GGA-PBEsol predicts that Si substituting for Al at the Σ5 (210)[001] symmetric tilt grain boundary in NiAl with the CsCl structure (0.73 nm² per solute atom) (remark: not checked against measurements) has a segregation energy from a substitutional site in bulk NiAl (negative if bound) (most stable site) of -0.24 eV.